Computed values

crystal; functional; remark; Eth (thermochemical, 0 K) [eV]
F⁺ fragment ion production via e⁻ + SiF3(NiPr2) → SiF2(NiPr2) + F⁺ + 2e⁻ in the gas phase; ωB97M-V//ωB97X-D3(BJ); not checked against measurements; 24.47
gas-phase electron-impact dissociative ionization e + RhOI2 → RhOI⁺ + I + 2e; ωB97M-V//ωB97X-D3(BJ); "not checked against measurements; unsure, as CCSD(T) disagrees; includes a large, rough spin-orbit shift; a ground state's spin is unsure"; 10.77
gas-phase dissociative ionization e⁻ + InMe2(iBu) → InMe(iBu)⁺ + CH3 + 2 e⁻; B2GP-PLYP-D3(BJ)//ωB97X-D3(BJ); not checked against measurements; 8.14
the gas-phase dissociative electron attachment e⁻ + AsH(OH) → As(OH)⁻ + H; CCSD(T)//ωB97X-D3(BJ); not checked against measurements; 2.01